Mo3WS8 (Pmm2)
functional: GFN1-xTB (tight binding)
remark: doubtful: it relaxed to a cell whose proportions differ from the given one's by over 8%; without LO-TO splitting
highest phonon wavenumber at q = 0 (without LO–TO splitting): 428 1/cm

Pb7S4Se3 (R-3m)
functional: PET-OMat-S (machine-learned potential)
lowest zone-center optical phonon frequency (negative if imaginary): 20.67 1/cm

Ge4Si3C (Cm), -3.6% biaxial strain in the (001) plane
functional: GFN1-xTB (tight binding)
average volume per atom: 20 Å³ per atom

AuCuSn2 (P-6m2), -1.6% biaxial strain in the (0001) plane
functional: RPBE
mean density of states in a window of roughly ±0.2 eV centred on EF: 0.357 states/eV per atom

NiPtMnFe (Pmmm), +3% biaxial strain in the (001) plane, other dimensions held
functional: DFT (PBEsol)
mean nearest-neighbour (NN) spacing: 2.626 Å
min. Ni–1NN distance: 2.626 Å
largest Ni–ligand distance in the first coordination shell: 2.659 Å

Cd4SSe2Te (P3m1), -2% biaxial strain in the (0001) plane
functional: Stillinger-Weber (force field)
remark: without LO-TO splitting
highest phonon wavenumber at q = 0 (without LO–TO splitting): 361 1/cm

PdNi3Si4 (Pm), +1.2% uniaxial strain along [010]
functional: MACE-MPA-0 (machine-learned potential)
E(ε) − E(0): 0.352 meV/atom
axial stress under uniaxial loading (tensile positive): 0.734 GPa

NiPtTe2 (R3m)
functional: PBE+D3(BJ)
lattice parameter a: 3.879 Å
length of lattice vector c: 18.94 Å
crystallographic density Dx: 10.28 g cm⁻³
mean nearest-neighbour (NN) spacing: 2.539 Å

NbZrSi2 (Pmmm), at 7.5 GPa
functional: DFT (PBEsol)
largest Zr–ligand distance in the first coordination shell: 2.952 Å
change in cell volume: -4.727 %

TiCrCuS4 (Imma), -0.5% biaxial strain in the (100) plane
functional: DFT (r2SCAN)
mean density of states in a window of roughly ±0.4 eV centred on EF: 0.154 states/eV per atom
degree of spin polarisation around EF: 20.58 %
maximum spin magnetic moment on a single atom: 2.966 Bohr magnetons
E(ε) − E(0): 0.586 meV/atom
⟨σ∥⟩ (tension positive): -0.922 GPa

Sb2Se2Te (R-3m), -1% uniaxial strain along [1-100]
functional: PBE+D3(BJ)
lattice parameter a: 4.082 Å
length of lattice vector c: 28.69 Å
crystallographic density Dx: 6.328 g cm⁻³
mean nearest-neighbour (NN) spacing: 2.872 Å
min. Te–1NN distance: 3.130 Å
largest Te–ligand distance in the first coordination shell: 3.130 Å
experiment: unstrained Sb2Se2Te (tetradymite type, R-3m): a = 4.115 Å

cubic caesium germanium iodide (Pm-3m)
functional: DFT (LDA)
remark: doubtful: it includes the strain energy of another functional's geometry
ΔE relative to P4/mbm: 11.55 meV/atom

NaH6SO6F (R3)
functional: DFT (PBE)
remark: doubtful
computed energy band gap: 4.4 eV

Sn2S3Se (P3m1), +2% biaxial strain in the (0001) plane
functional: HSE06@PBE
computed Eg^dir: 1.431 eV

BaSrPt2As2 (P-3m1), -3% uniaxial strain along [11-20]
functional: DFT (PBEsol)
average volume per atom: 24 Å³ per atom

SeS2 (selenium disulphide) (C2)
functional: GW (G0W0@PBE)
computed energy band gap: 2.2 eV